DFT results

| Crystal | Symmetry | Case | Method | Remark | Result |
|---|---|---|---|---|---|
| Ni0.25Zn0.75TiO3 | No. 148 | random mixed crystal | HSE06 hybrid DFT | - | calculated bandgap energy 4.41 eV |
| MnCa2I6 | No. 148 | - | HSE06 hybrid DFT | - | calculated Eg (1L) 4.27 eV |
| C8H6Br2CdN4(110) surface | No. 63 | outermost layer 2 Br (out of CNBr2), subsurface Cd, from the bulk band edges | HSE06 hybrid DFT | - | ionization energy 8.11 eV |
| Sc2KF7 | No. 65 | Vac_{F}, 8q site, fractional coordinates (0.19, 0.14, 0.5) | r2SCAN with HSE06 band edges | further charges may be stable | FWHM at room temperature of the luminescence from hole capture by a centre of charge 0 0.86 eV |
| ZrGe0.1Si0.9O4 | No. 88 | random mixed crystal | r2SCAN meta-GGA | - | atomic volume 9.9 A^3/atom |
| natalyite (VNaSi2O6) | - | (110) surface plane, outermost layer O, subsurface VO | r2SCAN+U | - | occupied surface-state level above the bulk VBM 0.45 eV; direction-averaged surface stress (tensile positive) 1.2 N/m |
| TiMnSb2O8(130) surface | No. 65 | outermost layer half a layer of Sb, subsurface 2 O, from the bulk band edges | r2SCAN+U | - | ionization energy 5.22 eV |
| La2GeI2 | No. 166 | Te_{I}, in the growth environment that most promotes this defect | r2SCAN+rVV10 with HSE06 band edges | - | formation energy (charge 0, Fermi level at VBM) 1.66 eV; formation energy (charge -1, Fermi level at VBM) 1.71 eV |
| AZTS(101) surface | No. 121 | outermost layer half a layer of Zn, subsurface S | r2SCAN meta-GGA | - | average surface energy 0.47 J/m^2; occupied surface-state level above the bulk VBM 0.13 eV; directionally averaged mean tensile surface stress f -0.2 N/m |
| WZnN2 | No. 194 | Li_{Zn}, in equilibrium with the competing phases the host would decompose into | r2SCAN with HSE06 band edges | Its formation energy is below zero at every Fermi level, so either the crystal takes up this defect in bulk, or a competing phase that would limit it isn't listed | formation energy (charge 0, Fermi level at VBM) -0.73 eV; formation energy (charge -1, Fermi level at VBM) -0.72 eV |
| Sr2DyNbO6 | P21/c | Ti on Nb's site | HSE06 hybrid DFT | further charges may be stable; 4f levels left out | (+/-) defect level above the top of the valence band 1.21 eV; (+/-) defect level below the bottom of the conduction band 3.66 eV |
| alpha-arsenic(III) selenide(021) surface | - | outermost layer half a layer of Se, subsurface 2 As (out of As3Se2), Se (out of AsSe), AsSe (out of As2Se), Se, Se, As, half a layer of Se and 2 Se, from the bulk band edges | HSE06 hybrid DFT | - | EA 3.57 eV |
| MgO | Fm-3m | vacancy of O next to interstitial H | r2SCAN meta-GGA | the atom fills the vacancy | (3+/+) defect level above the top of the valence band -0.08 eV |
| FeMnS2 | No. 115 | - | HSE06 hybrid DFT | - | calculated Eg (1L) 2.69 eV |
| ordered BeGeAs0.5P1.5(11-1) surface | No. 5 | outermost layer As, subsurface BeGe, from the bulk band edges | HSE06 hybrid DFT | - | ionization energy 5.55 eV |
| C | Fd-3m | interstitial Co | r2SCAN with HSE06 band edges | - | (2+/+) defect level above the top of the valence band 0.02 eV; (2+/+) defect level below the bottom of the conduction band 5.28 eV; (+/0) defect level above the top of the valence band 2.17 eV; (+/0) defect level below the bottom of the conduction band 3.13 eV; (0/-) defect level above the top of the valence band 2.67 eV; (0/-) defect level below the bottom of the conduction band 2.63 eV |
| Sr2GeO4 | Fddd | - | r2SCAN meta-GGA | - | Ge–O nearest-neighbor distance 1.77 Å; Sr–O nearest-neighbor distance 2.48 Å |
| Zr3AsN(130) surface | No. 63 | outermost layer As, subsurface Zr | r2SCAN meta-GGA | - | E_surf 1.41 J/m^2 |
| monoclinic gadolinium orthosilicate | - | - | r2SCAN meta-GGA | - | formation energy -3.57 eV/atom |
| W7Ta | No. 229 | neutral Vac_{W}, W-rich growth conditions, 8c site at fractional coordinates (0.25, 0.25, 0.25) | r2SCAN meta-GGA | - | energy of formation 4.09 eV |
| Pt2ScLaSi2(0001) surface | No. 164 | outermost layer PtSi, subsurface Sc | r2SCAN meta-GGA | - | E_vac − EF 5.08 eV |
| Si2Se | No. 63 | - | r2SCAN+rVV10 | - | exfoliation energy normalised by in-plane area 18.1 meV/Å²; energy cost per atom of exfoliating a layer 42 meV/atom; ionization potential (IP) of the isolated layer 4.91 eV; electron affinity of an isolated layer 4.66 eV; layer thickness between outermost atomic planes 7.00 Å |
| C12H12CdN12(101) surface | No. 2 | outermost layer half a layer of N, subsurface C, half a layer of N and C, from the bulk band edges | r2SCAN+rVV10 | - | EA 1.94 eV |
| Mg2SrS3 | No. 164 | Mg_{i} | DD-RSH-CAM | further charges may be stable | (2+/+) defect level above the top of the valence band 4.07 eV; (2+/+) defect level below the bottom of the conduction band 0.12 eV; (+/0) defect level above the top of the valence band 4.16 eV; (+/0) defect level below the bottom of the conduction band 0.03 eV |